Calculated properties

trigonal Ti2CN4 in P-3m1 was studied in DFT-LDA, where its C13 equals 145.9 GPa, its C33 equals 408.4 GPa, its C44 equals 8.10 GPa, its Hill-averaged Poisson ratio equals 0.441, its polycrystalline longitudinal sound velocity equals 7.757 km s⁻¹ and its isotropic aggregate VS equals 2.530 km s⁻¹. Within DFT-LDA, LaSc2Cu in P4mm is found to have a C13 of 52.00 GPa, a C33 of 68.46 GPa, a C44 of 27.29 GPa, a Hill-averaged Poisson ratio of 0.334, a polycrystalline longitudinal sound velocity of 4.012 km s⁻¹ and an isotropic aggregate VS of 2.003 km s⁻¹. hexagonal LaHBrI in P6_3mc was studied in vdW-DF3-opt1, where its C13 equals 8.58 GPa, its C33 equals 27.46 GPa, its C44 equals 7.58 GPa and its Hill-averaged Poisson ratio equals 0.240. Within DFT (PBEsol), tetragonal TiCuGa2 in P4/mmm is found to have a C13 of 92.26 GPa, a C33 of 215.3 GPa, a C44 of 87.64 GPa, an intraband plasma frequency ωp (isotropic average) of 4.610 eV, a bare in-plane plasma frequency ωp,ab of 4.306 eV and a free-carrier plasma energy in the c direction of 5.163 eV.